Q: What does LAK on r2SCAN geometries give for an O atom (bonded to 2 In and 1 Ga; 3.49 Å from the defect) at an O vacancy holding one H (charge -1; as H on metal; the missing O was bonded to 4 In; nearest metals In at 2.0 Å, In at 2.2 Å, In at 2.4 Å, In at 2.6 Å and Ga at 3.4 Å) in a-InGaO (In:Ga = 2:1) (remark: such values missed their lab check; a learned potential made the glass; it may ionize in a larger cell; metals trap two of the electrons, and in HSE06 such forms are almost never as stable as charge +1; includes a lasting rearrangement of the glass)?
A: The C_Q(¹⁷O) is 3.18 MHz.